First-principles data

Crystal & System & Theory & Remark & Vertical +1-to-0 level measured from the valence band maximum of 4H-SiC [eV] & Franck-Condon relaxation energy in charge state 0 after the vertical transition from +1 [eV] & Vertical 0-to-+1 level measured from the valence band maximum of 4H-SiC [eV] & Franck-Condon relaxation energy in charge state +1 after the vertical transition from 0 [eV] & Mass-weighted displacement ΔQ between charge states +1 and 0 [amu^½ Å] \\
\hline
C vacancy (V_C) near the SiO2/4H-SiC(11-20) interface & distance to interface 1: 6.9 Å, within 4H-SiC, site coordination: 4 Si & DFT-HSE06 & one site in one model; this method missed its lab check & 2.31 & 0.69 & 0.90 & 0.73 & 2.4 \\